Simulation summary

r2SCAN+rVV10//rev-vdW-DF2 gives the reaction PF2O* → PF2* + O* on Rh(100) (remark: not checked against measurements) a reaction energy (each species adsorbed separately) of 0.38 eV.
optB88-vdW//rev-vdW-DF2 predicts that the bond-breaking step HCOOH* → COOH* + hydrogen adatom on molybdenum (110) with a preadsorbed (CH₃)₃CN density of 2.9 nm⁻² (1.75 nm² cell) (remark: not checked against measurements) has a reaction energy (each species adsorbed separately) of -0.68 eV.